Within DFT-PBEsol, the point defect Pt_Ni (12-fold site) in Ni2AuCu (P4mm) (1/16 substitution) is found to have a mean density of states in a window of roughly ±0.4 eV centred on E_F of 1.067 states/eV per atom, a spin polarisation near the Fermi level of -45.83 % and a highest spin moment of any atom of 0.534 μB.
Within DFT-r2SCAN, Ba4BiI5(100) surface (Immm) (t_film = 10.3 Å) is found to have a surface energy of 0.36 J m-2.
The point defect Cu_Co (next to 8 Co, 2 Ta and 2 Ti) in Ti2TaCo7Pt2 (P2/m) (1/14 substitution) was studied in SevenNet-l3i5 (machine-learned potential), where its substitutional energy equals 0.61 eV.
TiVB2 (Pm) was studied in MACE-MPA-0 (machine-learned potential), where its average volume per atom equals 9.8 Å³ per atom.
Within DFT-PBEsol, Hf2TaC2N(11-20) surface (P3m1) (t_film = 8.0 Å) is found to have a calculated band gap of 0.00 eV.
A (11-20)-oriented slab of LiCeCu2P2 (around 8 angstroms thick, outermost cerium swapped out for yttrium) was studied in DFT-PBEsol, where its calculated band gap equals 0.00 eV.
Within DD-RSH-CAM, CaMg3Ti4O12 (Pm) is found to have a calculated band gap of 5.26 eV.
The (10-10) surface of Ta2W (P-3m1) (7.9 Å film) was studied in EAM (force field), where its surface energy equals 2.57 J m-2.
Within DFT-r2SCAN, a free-standing 2D crystal of Cu2Sb2Se5 (C2/m) (1 ML) (remark: doubtful: it includes the strain energy of another functional's geometry) is found to have a ΔE_f of -0.15 eV/atom.
Ga2AlB2P5(010) surface (Cm) (t_film = 3.5 Å) was studied in HISS, where its valence band maximum below the vacuum level equals 6.35 eV.
Within DFT (LDA), the (10-10) surface of PdNi5 (P-62m) (3.8 Å film) (remark: doubtful: it includes the strain energy of another functional's geometry) is found to have a surface energy of 3.11 J m-2.
The (101) surface of TaRh (P4/mmm) (4.6 Å film) was studied in DFT-PBEsol, where its WF equals 4.79 eV.
The neutral point defect Ni_Co in CoNi2Cu (P4/mmm) (32-atom cell, μ_i = μ_i(pure element)) was studied in DFT-PBEsol, where its E_form equals 0.05 eV.
Within DFT-PBEsol, CsHIF7(010) surface (P-1) (t_film = 15.5 Å) is found to have a valence band maximum below the vacuum level of 8.25 eV.
Within DFT-HSE06, Sn3Ge2Si7 (Cm) is found to have a ΔE_f of 0.12 eV/atom.
Within DFT-r2SCAN, Sc5ZrSb6 (C2/m) is found to have a mean density of states in a window of roughly ±0.4 eV centred on E_F of 0.290 states/eV per atom.
The point defect In_Sn (5-fold site) in ZrSnS3Se (P1) (1/4 substitution) was studied in rVV10, where its substitutional energy equals 0.28 eV.
A free-standing 2D crystal of MgMn2O8 (P-3m1) (1 ML) was studied in LDA+U, where its calculated band gap equals 1.98 eV.
Sc3IrGa2Al3(10-10) surface (P-62m) (t_film = 23.0 Å) was studied in MGGAC, where its mean density of states in a window of roughly ±0.2 eV centred on E_F equals 0.375 states/eV per atom.
NpOSe (P4/nmm) was studied in LDA+U (remark: doubtful), where its mean density of states in a window of roughly ±0.4 eV centred on E_F equals 0.831 states/eV per atom and its spin polarisation near the Fermi level equals 65.90 %.
BaPbRu2O6 (P3m1) was studied in MACE-MPA-0 (machine-learned potential), where its average volume per atom equals 15.5 Å³ per atom.
TiCoNi4Al4(010) surface (Cm) (t_film = 6.1 Å) was studied in r²SCAN+rVV10, where its surface energy equals 2.11 J m-2.
Mg2Ge2PSbAs2 (C2) was studied in DFT-r2SCAN, where its CBM effective mass equals 0.13 mₑ.
The neutral point defect V_Li (9-fold site) in Li14P2N6O3 (P-3) (25-atom host supercell) was studied in DFT-r2SCAN, where its average nearest-neighbor outward relaxation at the defect site equals -0.063 angstrom and its largest atomic shift in the host crystal equals 0.350 angstrom.
Within DFT-PBEsol, the point defect W_Cr in CrMnRh6 (P4/mmm) (1/4 substitution) is found to have a mean density of states in a window of roughly ±0.4 eV centred on E_F of 0.958 states/eV per atom, a spin polarisation near the Fermi level of 31.27 %, a net μ_spin per cell of 13.46 μB and a highest spin moment of any atom of 3.059 μB.
The (100) surface of YCuS2 (Pnma) (6.6 Å film) was studied in DFT-HSE06, where its E_vac − E_CBM equals 3.00 eV.
Within SCAN+rVV10, the point defect P_Te (site 3 of 3) in Nb2W2Se5Te3 (P1) (1/6 substitution) is found to have a mean density of states in a window of roughly ±0.4 eV centred on E_F of 0.487 states/eV per atom.
Within rVV10, the point defect Zr_Bi (3-fold site) in smirnite (Bi2TeO5) (1/8 substitution) is found to have a substitutional energy of -4.78 eV.
A neutral Ag vacancy in ScAgZn2 (Fm-3m) (32-atom cell, from the pure elements) was studied in PET-OMAD-S (machine-learned potential), where its E_form equals 1.98 eV.
The point defect Pb_Sb in Pd5Cu2Sb (Fmmm) (1/4 substitution) was studied in r²SCAN+SOC, where its mean density of states in a window of roughly ±0.4 eV centred on E_F equals 0.478 states/eV per atom.
Within DFT-HSE06, the point defect Hg_Tl in CsTlTe (P3m1) (1/9 substitution) is found to have a substitutional energy of 0.66 eV.
The neutral point defect V_Hf in Ti2Al2Hf2C5 (R-3m) (33-atom host supercell) was studied in vdW-DF (remark: doubtful: the average over energy may be far from the value at the Fermi level itself, and can even change the other way), where its mean density of states in a window of roughly ±0.4 eV centred on E_F equals 0.208 states/eV per atom.